Simulation summary

MACE-MPA-0 (machine-learned potential) predicts that a two-dimensional (2D) nanosheet of HfTaS₂TeSe has an energy of mixing from HfTaS2Se2 and HfTaS2Te2 as such sheets of 0.871 meV/atom.